Simulation summary

compound & space group & functional & net magnetization [Bohr magnetons per atom] \\
\hline
Tl2Zr(BO3)2 & P63, No. 173 & r2SCAN+rVV10 & 0.00 \\